DFT results

Crystal	Case	Functional	Remark	Reaction energy ΔE for taking up the ligand [eV]
bare bixbyite-type Y2O3(111)	reaction YCl3* + CH3CN(g) → YCl3(CH3CN)* at a top Y atom (originally bonded to 5 O), A = 1.94 nm² per surface cell	HSE06-D3(BJ)//r²SCAN+rVV10	not checked against measurements; a state may be metastable	0.01
LiF(100)	reaction Li* + en(g) → Li(en)* (en = ethylenediamine) at a top Li atom (originally bonded to 5 F), 1.18 nm² cell	HSE06-D3(BJ)//r²SCAN+rVV10	not checked against measurements	-0.83